{"formula": "CsHgFCl2 (010) surface", "sg": "P21/m, #11", "case": "film thickness 9.0 Å", "xc": "MS-B86bl", "remark": "doubtful: the cells may differ in a second way, such as a distortion that only some of them made, so their differences needn't come from the stated change", "theoretical E_gap [eV]": 2.88}